Computed values

- C₁₀H₈BrN₃O₂ (P2₁/m, #11): r2SCAN+rVV10 hole mass (harmonic mean over directions) 4.768 m_e
- Na₂SrSe₂ (P-3m1, #164), (11-20)-plane biaxial strain: -2%: PBEsol+D3(BJ) hole mass (harmonic mean over directions) 0.673 m_e, energy relative to the unstrained cell 4.690 meV/atom, mean in-plane stress, positive in tension -1.424 GPa
- GeO2 (Pbca), on the lattice of TiO2: PBEsol hole mass (harmonic mean over directions) 3.273 m_e, median energy of the optical transitions 8.295 eV
- KLiZn₃O₄ (Cm, #8), (001)-plane biaxial strain: +0.5%: r2SCAN hole mass (harmonic mean over directions) 1.134 m_e, energy relative to the unstrained cell 0.154 meV/atom, mean in-plane stress, positive in tension 0.695 GPa
- SrGeF (R-3m, #166): PBEsol hole mass (harmonic mean over directions) 0.970 m_e, shear modulus (Hill average) 36.28 GPa, Young's modulus (Hill average) 90.45 GPa, Poisson's ratio (Hill average) 0.247, longitudinal speed of sound in a polycrystal 4.723 km/s
- CaPdO₃ (P6₃/mmc, #194), at 12 GPa: r2SCAN-L hole mass (harmonic mean over directions) 2.043 m_e
- CuSnGeO5 (C2/c): r2SCAN (remark: doubtful) hole mass (harmonic mean over directions) 2.711 m_e
- Ga₃Al₂P₄As (R3m, #160), (0001) biaxial strain, ε∥ = +1.5%, ε⊥ = 0: TPSS hole mass (harmonic mean over directions) 0.233 m_e, energy relative to the unstrained cell 5.589 meV/atom, mean in-plane stress, positive in tension 2.775 GPa
- BaLa₂SnO₆ (R-3, #148): LDA hole mass (harmonic mean over directions) 1.081 m_e
- cubic cesium lead trichloride: LDA hole mass (harmonic mean over directions) 0.122 m_e
- PbHg₂STe₂ (Imm2, #44): PBEsol hole mass (harmonic mean over directions) 0.661 m_e
- CoTeCl (P2₁/m, #11): SCAN hole mass (harmonic mean over directions) 1.591 m_e
- C₁₀H₁₀O₂S₂ (C2/c, #15), (010)-plane biaxial strain: +1.5%: rVV10 (remark: doubtful) hole mass (harmonic mean over directions) 3.353 m_e
- Pb₃Cl₄Br₂ (P-3m1, #164): LDA (remark: doubtful) hole mass (harmonic mean over directions) 2.081 m_e
- 15R-SiC (R3m), +1.6% uniaxial strain along [1-100], other dimensions held: OFR2 hole mass (harmonic mean over directions) 0.569 m_e [expt.: unstrained SiC (phase not stated): hole mass = 1 m_e]
- MgCu₂SiSSe₃ (Cm, #8), (001) biaxial strain, ε∥ = +1.6%, ε⊥ = 0: MS2 hole mass (harmonic mean over directions) 0.541 m_e
- AgCdSbS₄ (P1, #1): r2SCAN hole mass (harmonic mean over directions) 3.912 m_e, energy relative to the I-4 order 81.16 meV/atom
- CsRb₂Ag₃As₂ (R-3m, #166), (0001)-plane biaxial strain: -1.5%: TASK (remark: doubtful) hole mass (harmonic mean over directions) 0.858 m_e
- C₆H₁₄O₅ (C2, #5), at 1.5 GPa: LDA (remark: doubtful) hole mass (harmonic mean over directions) 2.256 m_e
- Ge₂TeS₃ (C2, #5), +0.5% [010] uniaxial strain: PBEsol (remark: doubtful) hole mass (harmonic mean over directions) 1.124 m_e
- β-zinc pyrovanadate (C2/m, #12), (001)-plane biaxial strain: -1.5%: r2SCAN (remark: doubtful) hole mass (harmonic mean over directions) 2.704 m_e
- HfSiO4 (Cmmm), +2.4% biaxial strain in the (010) plane, other dimensions held: LDA hole mass (harmonic mean over directions) 1.616 m_e
- Pb2Sn2HgS5 (Cm): SCAN+rVV10 (remark: doubtful) hole mass (harmonic mean over directions) 0.329 m_e
- Cs₂CaZn₂S₄ (C2/m, #12), -1% [010] uniaxial strain: r2SCAN (remark: doubtful) hole mass (harmonic mean over directions) 0.870 m_e